First-principles data

| formula | space group | theory | remark | formation energy referenced to the Fm-3m phases of HfC and HfN [meV/atom] |
|---|---|---|---|---|
| Hf<sub>2</sub>CN | P4/mmm | r2SCAN | doubtful: it includes the strain energy of another functional's geometry | -75.97 |